DFT results

1. Fm-3m NaI(100) on Pa-3 RuTe2(100): r2SCAN+rVV10 with HSE06 band edges VBO (NaI − RuTe2) -1.42 eV, CBO (NaI − RuTe2) 2.35 eV
2. P42/mnm RuO2(100) on R-3m KBiS2(10-14): r2SCAN+rVV10 with HSE06 band edges (remark: this method failed a lab check: a barrier's change between two metals on one substrate) ΦBn 0.806 eV, ΦBp 0.886 eV